Calculated properties

When Bi2Mn2O7 (space group #12) is calculated with PBE+U, the largest single-site spin moment (m_max) is 4.420 Bohr magnetons.